Calculated properties

HfSnMnN (Cmcm)
functional: HISS
average DOS within approximately ±0.2 eV of the Fermi level: 0.428 states/eV per atom

ordered Hf3Al0.5Ga0.5N (#38), under uniaxial strain of -0.8% in the [001] direction
functional: DFT (r2SCAN)
average DOS within approximately ±0.2 eV of the Fermi level: 0.447 states/eV per atom
strain energy Es: 0.673 meV atom⁻¹
applied uniaxial stress (σ > 0 for tension): -1.597 GPa

BaIrGa2 (#166)
functional: DFT (LDA)
average DOS within approximately ±0.2 eV of the Fermi level: 0.690 states/eV per atom
mean Fermi velocity ⟨vF⟩: 5.276 10⁵ m/s

La2Pd4Al3Si (#115), under biaxial strain of +2.4% in the (100) plane
functional: hybrid DFT (HSE06)
average DOS within approximately ±0.2 eV of the Fermi level: 0.489 states/eV per atom
strain energy Es: 9.639 meV atom⁻¹
average of the two in-plane principal stresses (tension taken as positive): 3.593 GPa

ZnAuSb (P63mc), +3% biaxial strain in the (0001) plane, other dimensions held
functional: hybrid DFT (HSE06)
average DOS within approximately ±0.2 eV of the Fermi level: 0.243 states/eV per atom

TiNbN2 (#123), under biaxial strain of -0.8% in the (001) plane
functional: DFT (r2SCAN)
average DOS within approximately ±0.2 eV of the Fermi level: 0.456 states/eV per atom
mean Fermi velocity ⟨vF⟩: 7.947 10⁵ m/s
average of the two in-plane principal stresses (tension taken as positive): -5.633 GPa

NbCo4Pt (#216), under biaxial strain of -1.5% in the (001) plane
functional: DFT (LDA)
average DOS within approximately ±0.2 eV of the Fermi level: 1.642 states/eV per atom
spin polarization around the Fermi energy: -59.70 %
max. atomic spin moment ms: 0.886 μ_B
MCA energy (positive for easy-axis anisotropy): -0.171 meV atom⁻¹
magnetocrystalline anisotropy energy density (positive for an easy axis): -2.388 MJ/m³
atomic orbital magnetic moment (most magnetic element): 0.033 μ_B

TaMo2S4 (#12), keeping the VMo2S4 lattice
functional: hybrid DFT (HSE06)
average DOS within approximately ±0.2 eV of the Fermi level: 0.210 states/eV per atom